RPBE on r2SCAN geometries gives a neutral monovacancy (V_Re) in hexagonal rhenium (space group P63/mmc, hexagonal) (remark: not checked against measurements) a defect formation energy, ΔEf of 3.13 eV.
HISS predicts that a Si vacancy near the interface of SiO2 on Si0.75Ge0.25(001) strained to Si (2.0 Å into the Si0.75Ge0.25 from interface 2, at a site bonded to 4 Si) (remark: one site in one model; one charge is only metastable; the defect moves or rebonds away from this site; includes a wider rearrangement of the stack; not converged with the cell's size; the same calculation in HSE06 missed its lab check) has a Fermi level position above the Si0.75Ge0.25 VBM where the stable charge state changes between +2 and 0 of -0.68 eV, a Fermi level position above the Si0.75Ge0.25 VBM where the stable charge state changes between 0 and -1 of 1.55 eV, a Fermi level position above the Si0.75Ge0.25 VBM where the stable charge state changes between 0 and -2 of 1.55 eV and a Fermi level position above the Si0.75Ge0.25 VBM where the stable charge state changes between -1 and -2 of 1.54 eV.
ωB97M-V//r2SCAN+rVV10 with a CCSD(T) cluster correction gives the reaction Cl* + H* → HCl(g) (recombinative desorption) with one atom from each of two neighbouring top atoms that aren't dimerised (SiH-Cl and GeH-H) on otherwise H-covered Si(001)-2×1 (2.36 nm² cell) (remark: not checked against measurements) a reaction energy including product desorption of 0.78 eV, a ΔEr to the adsorbed product state, prior to desorption of 0.63 eV and a product desorption energy of 0.15 eV.
rev-vdW-DF2 gives the reaction CH2CHCHN(CH2)CH2* → CH2NCH2* + CH2CHCH* on Si-terminated NiSi2(111) (remark: not checked against measurements) a ΔE of reaction with adsorbates at infinite separation of 0.00 eV.